Simulation summary

Q: What does r2SCAN meta-GGA give for Sc on Si's site at the Si core of the 30° Shockley partial in SiC (space group F-43m) (Burgers vector 1/6⟨112⟩, line along ⟨110⟩, glide plane (111), core structure: glide set, with its core atoms paired along the line, one defect per 12.3 Å of line) (remark: not checked against measurements)?
A: The transition level above the bulk valence band (+1/-1, at the core) is 1.06 eV and the transition level above the bulk valence band (0/-1, in the bulk) is 0.31 eV.